Computed values

| Crystal | System | Theory | Remark | Lower bound on log10(r_uptake on Cu(111) / r_uptake on Al2O3) at 150 °C | Lower bound on log10(r_uptake on Cu(111) / r_uptake on Al2O3) at 250 °C | Lower bound on log10(r_uptake on Cu(111) / r_uptake on Al2O3) at 350 °C | Upper limit of log10(R_Cu(111)/R_Al2O3) for uptake at 150 °C | Upper limit of log10(R_Cu(111)/R_Al2O3) for uptake at 250 °C | Upper limit of log10(R_Cu(111)/R_Al2O3) for uptake at 350 °C |
|---|---|---|---|---|---|---|---|---|---|
| pristine Cu(111) compared to a-Al2O3 with a surface OH density of 7.2 per nm² | initial uptake of HfCl4 with no inhibitor, precursor at 10 Pa | transition-state theory on optB88-vdW//r2SCAN+rVV10 (no better than guessing on published processes) | r2SCAN+rVV10 missed its lab check on sticking probabilities; first steps on ideal surfaces, not a film's selectivity; one patch of a glass that a learned potential made; the limits are for a further step that takes 1 s or no time; the slab has a lower form; this approach missed its lab check on selectivity; uptake on Al2O3 may be too high | -8.1 | -9.6 | -10.6 | 0.0 | 0.0 | 0.0 |